| Crystal | Symmetry | System | Functional | Result |
|---|---|---|---|---|
| PtTe2 | P-3m1 | +2% biaxial strain in the (0001) plane | HSE06 | electronic density of states near the Fermi level (within about 0.2 eV) 0.302 states/eV per atom; Fermi velocity averaged over the Fermi surface 5.685 10⁵ m/s; E(ε) − E(0) 10.64 meV atom⁻¹; average in-plane normal stress (+ tensile, − compressive) 3.441 GPa |
| tetragonal Hf₄Fe₃Pt | P4/mmm, no. 123 | - | vdW-DF-cx | electronic density of states near the Fermi level (within about 0.2 eV) 0.539 states/eV per atom |